DFT results

monoclinic Ag3AsS2Te2 (C2) / r²SCAN / ρ_calc 5.793 g/cm3 / average nearest-neighbor distance 2.470 Å / unit cell dimension a 12.67 Å / b-axis lattice constant 5.874 Å / length of lattice vector c 6.260 Å / angle between the a and c axes of the conventional cell 117.9 deg
tetragonal RhAgCu4 (P4/mmm) / r²SCAN / ρ_calc 10.01 g/cm3 / average nearest-neighbor distance 2.523 Å / unit cell dimension a 2.760 Å / length of lattice vector c 10.13 Å / average distance from the Ag site to its 12 nearest neighbors 2.728 Å
tetragonal YHf2TaO8 (I-4m2) / r²SCAN / ρ_calc 7.730 g/cm3 / average nearest-neighbor distance 1.963 Å / unit cell dimension a 6.953 Å / length of lattice vector c 6.708 Å / average distance from the Hf site to its 4 nearest neighbors 1.933 Å
tetragonal SnS2 (tin disulfide) (I4/mcm) / r²SCAN / ρ_calc 4.475 g/cm3 / average nearest-neighbor distance 2.396 Å / unit cell dimension a 6.076 Å / length of lattice vector c 7.350 Å / average distance from the Sn site to its 8 nearest neighbors 3.037 Å; vs experiment: SnS2 (α): density = 4.5 g/cm³
monoclinic GaSc3SeTe5 (Pm) / r²SCAN+rVV10 / ρ_calc 5.299 g/cm3 / average nearest-neighbor distance 2.730 Å / unit cell dimension a 7.133 Å / b-axis lattice constant 4.025 Å / length of lattice vector c 10.30 Å / angle between the a and c axes of the conventional cell 102.4 deg
Ti6PtGa (Pm-3) / r²SCAN / ρ_calc 7.159 g/cm3 / average nearest-neighbor distance 2.557 Å / unit cell dimension a 5.040 Å / average distance from the Ga site to its 12 nearest neighbors 2.829 Å
rhombohedral LaAuPd2 (R3m) / r²SCAN / ρ_calc 10.56 g/cm3 / average nearest-neighbor distance 2.770 Å / unit cell dimension a 4.581 Å / length of lattice vector c 14.24 Å / mean radius of the first coordination shell around the palladium site 2.854 Å
cubic Cd3HgTe4 (P-43m) / r²SCAN / ρ_calc 6.162 g/cm3 / average nearest-neighbor distance 2.840 Å / unit cell dimension a 6.561 Å / mean bond length at the Cd site for 4-fold coordination 2.838 Å / mean bond length at the Hg site for 4-fold coordination 2.849 Å
Nb4Pt (Fmmm) / r²SCAN / ρ_calc 10.83 g/cm3 / average nearest-neighbor distance 2.773 Å / unit cell dimension a 3.494 Å / b-axis lattice constant 4.359 Å / length of lattice vector c 22.83 Å / average distance from the Pt site to its 14 nearest neighbors 2.957 Å
WMo (Cmmm) / r²SCAN / ρ_calc 14.66 g/cm3 / average nearest-neighbor distance 2.738 Å / unit cell dimension a 3.164 Å / b-axis lattice constant 4.482 Å / length of lattice vector c 4.470 Å / average distance from the W site to its 8 nearest neighbors 2.741 Å
monoclinic Pb3O4 (red lead) (P2_1/c) / rVV10 / ρ_calc 8.544 g/cm3 / average nearest-neighbor distance 2.228 Å / unit cell dimension a 8.353 Å / b-axis lattice constant 5.325 Å / length of lattice vector c 6.041 Å / angle between the a and c axes of the conventional cell 97.36 deg; vs experiment: Pb3O4 (P42/mbc): density = 9.1 g/cm³ (298 K)
rhombohedral TiMo2Nb3C3 (R3) / r²SCAN / ρ_calc 7.679 g/cm3 / average nearest-neighbor distance 2.138 Å / unit cell dimension a 5.349 Å / length of lattice vector c 14.52 Å / average distance from the Mo site to its 3 nearest neighbors 2.120 Å
MgLaZn2Cd (I-4m2) / r²SCAN / ρ_calc 6.022 g/cm3 / average nearest-neighbor distance 2.768 Å / unit cell dimension a 4.336 Å / length of lattice vector c 11.92 Å / average distance from the Cd site to its 4 nearest neighbors 2.777 Å
cubic Sr6Si2N (Fm-3m) / r²SCAN / ρ_calc 3.606 g/cm3 / average nearest-neighbor distance 2.752 Å / unit cell dimension a 10.31 Å / mean radius of the first coordination shell around the strontium site 2.496 Å
orthorhombic Mg2CdZnTe2Se2 (Pmm2) / r²SCAN / ρ_calc 4.541 g/cm3 / average nearest-neighbor distance 2.598 Å / unit cell dimension a 4.344 Å / b-axis lattice constant 8.781 Å / length of lattice vector c 6.132 Å / mean bond length at the Te site for 4-fold coordination 2.741 Å
Sc3Pd2Ga (P4/mmm) / r²SCAN / ρ_calc 6.367 g/cm3 / average nearest-neighbor distance 2.853 Å / unit cell dimension a 3.354 Å / length of lattice vector c 9.680 Å / average distance from the Ga site to its 14 nearest neighbors 3.070 Å
rhombohedral InAl2BSb4 (R3m) / r²SCAN / ρ_calc 4.928 g/cm3 / average nearest-neighbor distance 2.552 Å / unit cell dimension a 4.282 Å / length of lattice vector c 42.44 Å / mean radius of the first coordination shell around the antimony site 2.613 Å
orthorhombic MgCd3In2Bi2 (Fmmm) / r²SCAN / ρ_calc 8.056 g/cm3 / average nearest-neighbor distance 3.102 Å / unit cell dimension a 8.757 Å / b-axis lattice constant 8.790 Å / length of lattice vector c 10.81 Å / mean bond length at the Mg site for 12-fold coordination 3.354 Å
orthorhombic PbSnSeS (Pmm2) / r²SCAN / ρ_calc 6.618 g/cm3 / average nearest-neighbor distance 2.875 Å / unit cell dimension a 4.211 Å / b-axis lattice constant 6.021 Å / length of lattice vector c 8.649 Å / mean bond length at the S site for 6-fold coordination 2.991 Å
Sr2Ca2Sb2S (I4/mmm) / HSE06 / ρ_calc 3.821 g/cm3 / average nearest-neighbor distance 2.921 Å / unit cell dimension a 5.186 Å / length of lattice vector c 17.16 Å / average distance from the Sb site to its 9 nearest neighbors 3.559 Å
tetragonal scheelite bismuth vanadate / PBEsol / ρ_calc 7.125 g/cm3 / average nearest-neighbor distance 1.840 Å / unit cell dimension a 5.107 Å / length of lattice vector c 11.58 Å / average distance from the Bi site to its 8 nearest neighbors 2.441 Å; vs experiment: a = 5.147, c = 11.722 Å (tetragonal scheelite type); BiVO4 (pucherite, Pbcn): density = 6.57 g/cm³
monoclinic MgBeZn4Se2Te4 (Cm) / r²SCAN / ρ_calc 5.101 g/cm3 / average nearest-neighbor distance 2.465 Å / unit cell dimension a 7.237 Å / b-axis lattice constant 12.63 Å / length of lattice vector c 7.236 Å / angle between the a and c axes of the conventional cell 108.6 deg
MgAuAl (Cmcm) / r²SCAN / ρ_calc 7.617 g/cm3 / average nearest-neighbor distance 2.714 Å / unit cell dimension a 4.217 Å / b-axis lattice constant 9.719 Å / length of lattice vector c 5.282 Å / average distance from the Au site to its 11 nearest neighbors 2.853 Å
LuNi4Au (F-43m) / r²SCAN / ρ_calc 12.56 g/cm3 / average nearest-neighbor distance 2.551 Å / unit cell dimension a 6.845 Å / average distance from the Lu site to its 16 nearest neighbors 2.870 Å; vs experiment: a = 6.948 Å (MgSnCu4 type, X-ray powder diffraction)
hexagonal Ti6Ge2Si (P-62m) / PBEsol / ρ_calc 5.416 g/cm3 / average nearest-neighbor distance 2.578 Å / unit cell dimension a 6.852 Å / length of lattice vector c 3.473 Å / mean radius of the first coordination shell around the titanium site 2.847 Å
monoclinic Sn2TiSe4Te2 (C2/m) / r²SCAN+D3(BJ) / ρ_calc 5.941 g/cm3 / average nearest-neighbor distance 2.694 Å / unit cell dimension a 13.67 Å / b-axis lattice constant 3.780 Å / length of lattice vector c 9.541 Å / angle between the a and c axes of the conventional cell 103.8 deg
monoclinic RaSe2 (C2/c) / r²SCAN / ρ_calc 5.838 g/cm3 / average nearest-neighbor distance 2.738 Å / unit cell dimension a 10.01 Å / b-axis lattice constant 5.086 Å / length of lattice vector c 9.699 Å / angle between the a and c axes of the conventional cell 117.7 deg
hexagonal BaCa3O4 (P6_3/mmc) / r²SCAN / ρ_calc 4.211 g/cm3 / average nearest-neighbor distance 2.512 Å / unit cell dimension a 6.939 Å / length of lattice vector c 6.082 Å / mean bond length at the Ba site for 6-fold coordination 2.515 Å / mean bond length at the Ca site for 6-fold coordination 2.515 Å
tetragonal Ga6AlSb7 (I-4m2) / r²SCAN / ρ_calc 5.320 g/cm3 / average nearest-neighbor distance 2.658 Å / unit cell dimension a 4.347 Å / length of lattice vector c 42.87 Å / average distance from the Sb site to its 4 nearest neighbors 2.659 Å
monoclinic LaY3GePTe2 (Pm) / r²SCAN / ρ_calc 5.652 g/cm3 / average nearest-neighbor distance 2.946 Å / unit cell dimension a 7.372 Å / b-axis lattice constant 4.252 Å / length of lattice vector c 7.578 Å / angle between the a and c axes of the conventional cell 109.0 deg
NaAuHPS4 (P1) / r²SCAN / ρ_calc 3.374 g/cm3 / average nearest-neighbor distance 1.983 Å / unit cell dimension a 6.211 Å / b-axis lattice constant 6.283 Å / length of lattice vector c 6.364 Å / mean bond length at the Au site for 2-fold coordination 2.301 Å
rhombohedral MnFe2Co (R-3m) / r²SCAN / ρ_calc 7.588 g/cm3 / average nearest-neighbor distance 2.526 Å / unit cell dimension a 2.624 Å / length of lattice vector c 24.83 Å / average distance from the Co site to its 12 nearest neighbors 2.559 Å